Computed values

Formula	Symmetry	System	Functional	Remark	Formation energy [eV]
Ti2TaMoSi4	Pmm2	neutral Mo-on-Ti antisite (next to 4 Mo, 6 Si and 2 Ti), 32-atom cell, from the pure elements	PET-OMAD-S (machine-learned potential)	-	0.9
Fe5Pt6Ni	Cmmm	neutral Fe-on-Pt antisite (next to 6 Fe, 2 Ni and 4 Pt), 36-atom cell, from the pure elements	DFT (PBEsol)	-	0.6
Sn2Ge6Se7Te	Pm	neutral germanium monovacancy (site 5 of 6), 32-atom cell, from the pure elements	r2SCAN+rVV10	doubtful: the cells may differ in a second way, such as a distortion that only some of them made, so their differences needn't come from the stated change	2.0
WTaS2Se2	R3m	neutral tungsten monovacancy, 24-atom cell, from the pure elements	MACE-MPA-0 (machine-learned potential)	doubtful: it includes the strain energy of another functional's geometry	3.3
Al6As5Sb	C222	neutral aluminum monovacancy (next to 3 As and 1 Sb), 24-atom cell, from the pure elements	LAK	doubtful: it includes the strain energy of another functional's geometry	3.7
GeSe2	I-42d	neutral selenium monovacancy, 30-atom cell, Ge-rich	DFT (PBEsol)	-	0.8
Al5InP3Sb3	P3m1	neutral phosphorus monovacancy (site 1 of 3), 48-atom cell, from the pure elements	r2SCAN meta-GGA	doubtful	3.5
Cu2GeTe3	P1	neutral tellurium antisite on the germanium site (site 3 of 4), 24-atom cell, from the pure elements	DFT (PBEsol)	-	1.0